At the MACE-MPA-0 (machine-learned potential) level, neutral O_i in Pb4SnS4Se (C2/m, #12) (30-atom simulation cell, with respect to the elemental phases) shows a defect formation energy of -0.7 eV.

At the HISS level, neutral v_Ag in RuAgO3 (Pmmm, #47) (30-atom host supercell) shows a density of states within about 0.4 eV of the Fermi level of 0.208 states/eV per atom.

According to OFR2, Zr4Zn6Al3Sn3 (Fmmm) (remark: doubtful: it includes the strain energy of another functional's geometry) has an energy of mixing from Zr2Zn3Al3 and Zr2Zn3Sn3 in the Pmmm structure of -30.78 meV/atom.

At the r2SCAN level, Cd substituting for W in wolframite-type MgWO4 (P2/c) (1 in 4) shows a substitution energy of 12.3 eV.